compound & space group & system & functional & result & observed \\
\hline
rock-salt strontium sulfide & Fm$\bar{3}$m & - & optB86b-vdW & magnetic moment per atom 0.0 μB/atom & - \\
Br1 Cl6 Cs1 Zr1 & P$\bar{1}$ & - & HSE06 & computed band gap 3.1 eV & - \\
O6 Sb2 Ti1 & R3 & - & r2SCAN+rVV10 & density 5.56 g/cm3; atomisation energy per atom 5.05 eV/atom & - \\
O6 Pb2 Te1 Zn1 & R$\bar{3}$ & - & r2SCAN & magnetic moment per atom 0.0 μB/atom & - \\
Ga1 In1 Li2 & F$\bar{4}$3m & - & r2SCAN & density 4.76 g/cm3; energy above the convex hull of competing phases 25 meV/atom; atomisation energy per atom 2.44 eV/atom; density of states at the Fermi level 0.11 per eV per atom & - \\
NaFeSe2 & C2/c & - & r2SCAN+rVV10 & density 4.13 g/cm3; atomisation energy per atom 3.63 eV/atom & - \\
TlAgF4 & R-3m & temperature: 300 & PET-OMAD, anharmonic (SCPH), static frequency at 300 K (on a structure that the potential relaxed and DFT didn't) & static frequency of the lowest Γ-point optical phonon at 300 K from SCPH with a machine-learned potential 56 cm-1 & - \\
Ag1 Na1 & Pm$\bar{3}$m & - & r2SCAN & density 4.95 g/cm3; density of states at the Fermi level 0.26 per eV per atom & - \\
Hf1 S4 Se2 Ti2 & Cm & - & r2SCAN+D4 & mean atomic volume 22 Å^3/atom & - \\
NaCl-type zirconium monoarsenide & - & - & PBE & density 6.75 g/cm3; energy above the convex hull of competing phases 68 meV/atom; atomisation energy per atom 5.68 eV/atom; density of states at the Fermi level 0.53 per eV per atom & - \\
Na4AlGe & Amm2 & - & r2SCAN & magnetic moment per atom 0.0 μB/atom & - \\
BaHI & P4/nmm & - & r2SCAN+rVV10 & density 5.16 g/cm3; atomisation energy per atom 3.47 eV/atom & density 4.8 g/cm³ (PbClF type, 298 K) \\